{"compound": "D022 Al3Ti(112) / 2.4 O atoms per nm² / D022 Al3Ti(112) junction", "system": "stacking from bottom to top, close-packed rows parallel, leads aligned", "method": "r2SCAN + Landauer transport", "remark": "this method missed its lab check on sharp joins of pure metals; an idealized interface; it has moments that may be an artifact", "areal resistance [fΩ m²]": 1.09, "mean electron reflection probability [%]": 35.9, "ballistic Landauer conductance per unit area [×10¹⁵ S/m²]": 0.3304}
{"compound": "the aqueous cleavage of the Hf-O bond of Hf(OH)3-OHf(OH)3 (a cluster model of HfO2) by F⁻", "system": "1 further explicit water, etchant at 1 mol/L, a path on which the metal first binds the new group", "method": "LC-ωPBE-D3(BJ)/SMD//B3LYP-D4", "remark": "this method missed its lab check; includes the metal's uptake of water; the metal may hold too few waters; with so few waters the separated reactants lie too high, so the etchant seems too reactive; forms with a further bridge, which can be much lower, were left out", "Gibbs energy change ΔG for forming the prereaction complex from the separated reactants at 25 °C [kJ/mol]": -31.0, "Gibbs free energy of the first transition state (Hf-F bond formation) relative to the separated reactants at 25 °C [kJ/mol]": -28.0, "G_rel of the 1st intermediate (intact bond, new metal-bound group other than H2O, T = 25 °C, referenced to separated reactants) [kJ/mol]": -97.6, "G(TS2) − G(separated reactants) for H transfer at 25 °C [kJ/mol]": -43.6, "ΔG(separated reactants → Int2) at 25 °C, with the bond still intact and a new ligand other than water on the metal [kJ/mol]": -98.8, "ΔG(separated reactants → Hf-O cleavage TS3) at 25 °C [kJ/mol]": -34.3}
{"compound": "a single Rh adatom on bare GaAs(110)", "method": "GGA-PBEsol", "remark": "the same calculation in r2SCAN+rVV10 missed its lab check on metal adatoms; it lies within the top layers, so is no ordinary adatom", "E_b of the adatom relative to the free atom (negative = bound) [eV]": -5.542}
{"compound": "SiF2I(ads) on Si-terminated MoSi2(112), tetragonal phase", "method": "r2SCAN+rVV10//rev-vdW-DF2", "remark": "the same calculation in rev-vdW-DF2 missed its lab check; some starts fell apart, so it may be short-lived", "E_f (vs. HF(g), SiH4(g), HI(g), H2(g)) [eV]": -4.43}
{"compound": "hydroxylated m-HfO2(-111) with 2.3 terminal and 2.3 bridging OH groups per nm²", "system": "reaction O-H* + Hf(NEt2)4 → O-Hf(NEt2)3* + HNEt2 (first ligand exchange), 1.31 nm² surface cell", "method": "r2SCAN+rVV10", "remark": "crowded by its periodic images", "ZPE correction to the activation barrier, relative to the adsorbed state [eV]": -0.07, "zero-point vibrational energy (ZPVE) correction to the TS energy, relative to the separated reactants [eV]": -0.08}
{"compound": "amorphous Ga-Zn mixed oxide with a molar Ga-to-Zn ratio of 1:5", "system": "Zn atom (with a share of the trapped electrons; neighbours O at 1.88 and 2.07 Å; nearest metal Zn at 2.54 Å; 4.51 Å from the defect) at interstitial H (charge -1; as a hydroxyl; nearest metals Zn at 2.4 Å, Zn at 2.4 Å, Zn at 2.6 Å, Zn at 2.6 Å and Zn at 3.3 Å)", "method": "HSE06 ΔSCF on r2SCAN geometries", "remark": "not checked against measurements; a learned potential made the glass; it may ionize in a larger cell; metals trap two of the electrons, and in HSE06 such forms are almost never as stable as charge +1; includes a lasting rearrangement of the glass; without the cell's charged background, about 0.2 eV higher per unit of positive charge", "Zn 2p XPS binding energy shift vs. the mean over Zn atoms in the defect-free film [eV]": 0.15}
{"compound": "Si(001)-2x1:H containing one C atom in the subsurface position right below the reaction site", "system": "reaction PH3(g) + H* → PH2* + H2(g) (exchange with a surface group; the two bonds swap partners) at a surface Si atom, 2.36 nm² surface cell", "method": "transition-state theory on HSE06-D3(BJ)//r2SCAN+rVV10", "remark": "not checked against measurements", "log10 of the reaction rate per free site in s⁻¹ from the gas at 1 Torr and 400 °C": -10.0, "log10 of the reaction rate per free site in s⁻¹ from the gas at 1 Torr and 600 °C": -7.0, "log10 of the reaction rate per free site in s⁻¹ from the gas at 1 Torr and 800 °C": -5.1, "log10 of the reaction rate per free site in s⁻¹ from the gas at 1 Torr and 1000 °C": -3.7, "log₁₀ of the first-order rate constant for reaction from the adsorbed state, in s⁻¹, at 400 °C": -2.6, "log₁₀ of the first-order rate constant for reaction from the adsorbed state, in s⁻¹, at 600 °C": 0.6}
{"compound": "reaction Mo(CH2CHCH2)Cp(CO)2* + H* → MoCp(CO)2* + CH3CHCH2* on Mo(110)", "method": "harmonic transition-state theory on rev-vdW-DF2", "remark": "this method missed its lab check on barriers; only an estimate, as no saddle converged", "log10 of the forward rate constant in site⁻¹ s⁻¹ at 200 °C and unit coverages": -3.2, "log10 of the forward rate constant in site⁻¹ s⁻¹ at 300 °C and unit coverages": -0.1, "log10 of the forward rate constant in site⁻¹ s⁻¹ at 400 °C and unit coverages": 2.1, "log10 of the reverse rate constant in s⁻¹ at 300 °C, per site at unit coverages": -5.9}
{"compound": "uncharged aqueous species [Hf(NO3)(OH)3(H2O)3]", "system": "capped octahedral, singlet, ligand bound by 1 O; ligand, in any protonation state: nitrate", "method": "B3LYP-D4/C-PCM with no outer waters", "Hf–O(ligand) distance [Å]": 2.359, "shortest Hf–OH bond length [Å]": 2.030, "maximum Hf–O bond length to a hydroxide ligand [Å]": 2.035, "distance from Hf to the nearest coordinated water oxygen [Å]": 2.298, "greatest hafnium–oxygen bond length to an aqua ligand [Å]": 2.335}
{"compound": "rutile TiO2 with 2 Ti replaced by Ga and 2 by Sb in a supercell of 8 formula units", "system": "lowest arrangement found, stress-free, space group Cmmm, the ideal rutile cell's axes a ≤ b", "method": "DFT-LDA", "remark": "not checked against measurements", "unit-cell dimension a [Å]": 4.579, "lattice parameter b [Å]": 4.579, "lattice constant c [Å]": 2.967, "unit-cell volume per formula unit (V/Z) [Å3]": 31.11, "maximum absolute deviation of the lattice angles α, β, γ from 90° [degrees]": 0.1}
{"compound": "LuSi", "space_group": "No. 63", "system": "single-crystalline, (101) top surface, in-plane current with I ⟂ [10-1], specularity parameter p = 0 at all surfaces", "method": "r2SCAN + a Boltzmann size-effect model", "remark": "not checked against measurements; its bulk resistivity comes from a calculation that missed its lab check", "resistivity at 295 K for a film thickness of 5 nm [μΩ cm]": 77.1, "resistivity at 295 K for a film thickness of 10 nm [μΩ cm]": 53.4, "resistivity at 295 K for a film thickness of 20 nm [μΩ cm]": 41.5}
{"compound": "clean Ir(111) single-crystal surface", "system": "ordered monolayer of the phosphonic acid C8H19O3P (R-PO(OH)2 → RPO3H* + ½ H2, R = octyl), 4.49 molecules/nm², 2 per cell", "method": "optB88-vdW on rev-vdW-DF2 geometries", "remark": "this kind of calculation missed its lab check; such changes were mostly too negative; noisy by about 0.05 eV", "work function change upon coating [eV]": -2.37}